CH₂COH adsorbate on Rh(111) by rev-vdW-DF2 (remark: this method missed its lab check) -> formation energy (gas-phase references: CH₄, H₂O, H₂) 1.88 eV
HfCl₄ on α-cristobalite SiO₂(101) with 4.9 single silanols per nm², coverage 0.61 × 10¹⁴ cm⁻², molecular state by rev-vdW-DF2//r2SCAN+rVV10 (remark: the same calculation in r2SCAN+rVV10 missed its lab check) -> binding energy to the surface (negative if bound) -0.86 eV
Sc_Hf–V_O pair at the 180° (010) DW in polar o-phase Hf₀.₅Zr₀.₅O₂ (Pca2_1), for a complex in the +1 charge state at (0, 0, 0) and (0.25, -0.25, 0.25) of the nonpolar parent cell, one per 53 Å² of wall, 3-fold oxygen site, cation layers alternating along c, tetragonal distortion inverted, polar layers in registry, Pbca-like wall advancing as O moves through the cation plane by r2SCAN+rVV10 (remark: not checked against measurements; uncorrected for its images' field, which can attract the wall) -> migration barrier for the domain-wall step through the defect, easier direction 0.906 eV, harder-direction activation barrier for a domain-wall step across the defect 0.985 eV, overall energy barrier for the domain wall to pass the defect, easier direction 0.985 eV, overall migration barrier of the domain wall past the defect in the harder direction 0.988 eV
amorphous Al₂O₃ with 7.2 OH groups/nm², C atom (bonded to 3 H and C) of intact adsorbed butanal, at a coverage of 0.90/nm² by PBEsol ΔSCF on r2SCAN+rVV10 geometries (remark: not checked against measurements; one small patch, and a learned potential made the glass; the surface is metastable, as it has a lower form) -> core-level C 1s binding-energy shift (relative to C bonded to 3 H and C in gaseous butanal) -0.21 eV
single molybdenum adatom on a bare TiN(100) surface by RPBE (remark: the same calculation in r2SCAN+rVV10 missed its lab check on metal adatoms; the program warned about an electronic state; functionals disagree on its spin) -> ΔE_ads from the free atom (negative = exothermic) -1.693 eV
a shorted capacitor of wurtzite Al0.67Sc0.33N (0001) between Ta-ended TaN(111) electrodes, 8 cation planes thick, ordered alloy with zigzag chains of the rarer cation, rock-salt TaN strained to fit the film, abrupt single-domain model by r2SCAN+rVV10 (remark: not checked against measurements; the electrode is strained by up to 5.4%) -> out-of-plane lattice strain in the center of the film relative to bulk under the same in-plane strain -0.6 %
amorphous In-Ga oxide (In:Ga = 1:2), O atom (bonded to 1 In and 2 Ga; 2.98 Å from the defect) at interstitial H (charge -1; as H on metal; nearest metals Ga at 1.5 Å, Ga at 2.2 Å, Ga at 2.8 Å, Ga at 3.1 Å and Ga at 3.7 Å) by r2SCAN (remark: such values missed their lab check; a learned potential made the glass; usually not the lowest form at this charge; includes a lasting rearrangement of the glass) -> nuclear quadrupole coupling constant C_Q of ¹⁷O 4.04 MHz, EFG asymmetry parameter η 0.87
bare C54-TiSi2(001), tetrakis(dimethylamido)hafnium adsorbed on a full inhibitor layer of aniline (bound by aniline → C6H6N* + H*; 4.5 per nm²), less one molecule per cell,, 1.57 nm² cell by rev-vdW-DF2//r2SCAN+rVV10 (remark: not checked against measurements; other bonds change too; the slab has a lower form) -> molecular adsorption energy (negative if bound) -0.79 eV
Sn-doped wurtzite Zn₀.₆₇Mg₀.₃₃O with Sn on 4.17% of cation sites and charge-compensating vacancies on 4.17% of cation sites, 0 GPa, Zn₂₈Mg₁₆Sn₂O₄₈ quasirandom supercell, single configuration, one polar domain by LDA (remark: not checked against measurements) -> piezoelectric tensor element e31 -0.47 C m⁻², piezoelectric tensor element e15 -0.40 C m⁻², clamped-film piezoelectric coefficient e31,f -2.04 C m⁻²
splitting of the Si–O linkage of Si(NHSiH₃)₂(OH)-OSiH₃ (a molecular model of silicon oxynitride) by a molecule of HF in aqueous media, microsolvated by 3 extra waters, 1 mol/L etchant, associative route by PBE0-D3(BJ)/SMD//B3LYP-D4 (remark: this method missed its lab check) -> complexation free energy at 25 °C (reactant complex minus separated reactants) 29.2 kJ/mol, free energy of activation from the separated reactants to the first transition state at 25 °C (Si–F bond formation with 2 hydrogen transfers) 55.4 kJ/mol, ΔG of the first intermediate (adduct) vs. separated reactants at 25 °C 43.2 kJ/mol, relative free energy at 25 °C of the adduct formed as the second intermediate, with the sum of the isolated reactants set to zero 44.6 kJ/mol, G_rel of the 3rd TS (Si-O bond-breaking step, T = 25 °C, zero at isolated reactants) 48.9 kJ/mol, relative Gibbs energy of the post-reaction complex (25 °C, separated reactants as zero) 15.3 kJ/mol
Si₃N₄ (amorphous, 4.3 NH₂ + 4.3 NH per nm²), surface N atom (bonded to 2 H and Si, and to Zr of the adsorbate; donating 2 H bonds to N; 0.8 Å below the adsorbate-free surface's top heavy atom) beside intact adsorbed ZrCp(NMe2)3, at a coverage of 0.86/nm² by r2SCAN ΔSCF on r2SCAN+rVV10 geometries (remark: its lab check passed, but had no case like this; one small patch, and a learned potential made the glass; the surface is metastable, as it has a lower form; partly dissociated, with a bond stretched by over 18%; a bond of the surface opens) -> N 1s BE (vs. E_vac of the adsorbate-free surface, one-point calibration to experiment) 402.68 eV, N 1s chemical shift referenced to the substrate's own N 1s line 1.66 eV, N 1s BE shift from the substrate line (initial-state part only) 1.35 eV, final-state term of ΔEB(N 1s) relative to the substrate peak 0.31 eV
bare, unpassivated amorphous InGaZnO₄, O atom (in CHO2; bonded to C, and to Zn of the surface) of reacted HCOOH (split into CHO2 (on In and Zn) and H (on O)), at a coverage of 0.86/nm² by r2SCAN on r2SCAN+rVV10 geometries (remark: one small patch, and a learned potential made the glass; other products may be lower) -> net Bader charge of the oxygen atom in the ground state -1.25 e, QTAIM charge of O in the presence of the core hole, including the hole's charge -0.72 e, increase in the adsorbate's Bader electron population with the core hole (an overestimate of the charge transfer) 0.21